First-principles data

DFT (r2SCAN) run on tetragonal CrFe4Rh5 in No. 123 finished: net moment = 2.1 μB per atom
DFT (r2SCAN) run on tetragonal TiNbMn2 in No. 123 finished: net moment = 0.2 μB per atom
DFT (r2SCAN) run on Ti3Ni in Pm-3n finished: net moment = 0.0 μB per atom
DFT (r2SCAN) run on tetragonal Fe10GaAl5 in No. 97 finished: net moment = 1.5 μB per atom
r²SCAN+U run on trigonal PbInPuBr6 in No. 163 finished: net moment = 0.6 μB per atom
r²SCAN+rVV10 run on rhombohedral Na2InPuI6 in No. 146 finished: net moment = 0.5 μB per atom
r²SCAN+U+rVV10 run on monoclinic TlPbCoCl5 in No. 15 finished: net moment = 0.0 μB per atom
DFT (r2SCAN) run on hexagonal NiPt5 in No. 189 finished: net moment = 0.5 μB per atom
DFT (r2SCAN) run on monoclinic Gd3AmS6 in No. 11 finished: net moment = 0.6 μB per atom
DFT (r2SCAN) run on Ca3Ni7Pd2 in R-3m finished: net moment = 0.2 μB per atom
r²SCAN+U run on tetragonal Cr2PaTiO8 in No. 119 finished: net moment = 0.4 μB per atom
DFT (r2SCAN) run on monoclinic CuFeIO6 in No. 7 finished: net moment = 0.0 μB per atom
r²SCAN+rVV10 run on monoclinic Ba3AuAs in No. 12 finished: net moment = 0.1 μB per atom
r²SCAN+rVV10 run on Ba8Pt3Ag in R-3m finished: net moment = 0.0 μB per atom
DFT (r2SCAN) run on Sc2Co5SnSi2 in P4/mbm finished: net moment = 0.2 μB per atom
DFT (r2SCAN) run on orthorhombic Fe3Ni3Si2 in No. 47 finished: net moment = 0.0 μB per atom
DFT (r2SCAN) run on tetragonal La2CoInSn in No. 123 finished: net moment = 0.0 μB per atom
DFT (r2SCAN) run on orthorhombic ScZr5Cu6 in No. 71 finished: net moment = 0.3 μB per atom
DFT (r2SCAN) run on trigonal BaMg2MnH8 in No. 164 finished: net moment = 0.0 μB per atom
DFT (r2SCAN) run on Y3RhSn2 in Pnma finished: net moment = 0.1 μB per atom
DFT (r2SCAN) run on trigonal KMnNpO6 in No. 149 finished: net moment = 0.0 μB per atom
r²SCAN+rVV10 run on tetragonal Cs2BaU2Se7 in No. 139 finished: net moment = 0.0 μB per atom
DFT (r2SCAN) run on Mg4TiPt5 in P4/mmm finished: net moment = 0.1 μB per atom
DFT (r2SCAN) run on orthorhombic VAl in No. 51 finished: net moment = 0.0 μB per atom